According to r2SCAN, Sc₄Ag₂MgCu (Amm2) (1/1 superlattice) has a mean interatomic distance between copper and its 14 nearest neighbouring atoms of 3.166 angstrom. According to r2SCAN, Hf₂CuPd (Pmm2) (3/3 superlattice) has a mean interatomic distance between copper and its 14 nearest neighbouring atoms of 2.940 angstrom.